DFT results

According to r2SCAN, the hafnium aluminum arsenide Hf6AlAs2 (P-62m, hexagonal) has a density of 11.83 g/cm³, a mean distance to the nearest neighbour of 2.766 Å, a lattice constant a of 7.251 Å, a lattice constant c of 3.847 Å and a mean distance from Hf to its 11 nearest neighbours of 3.039 Å.